Computed values

According to r²SCAN on HSE06 geometries, N_O-Sr_Hf in ferroelectric orthorhombic HfO2 (charge 0, spin 1/2, on the O site with 3 Hf at a mean 2.10 Å, about C1 symmetry, nucleus: Hf with 6 O at 1.99 to 2.25 Å and 1 N at 2.16 Å, 2.16 Å from the atom with the most spin) (remark: the electron may be partly the host's own; the isotropic part lacks core polarization) has an isotropic hyperfine coupling constant of ¹⁷⁷Hf of -16.4 MHz and an axial part (A∥ − A_iso)/2 of the ¹⁷⁷Hf hyperfine tensor of -0.46 MHz.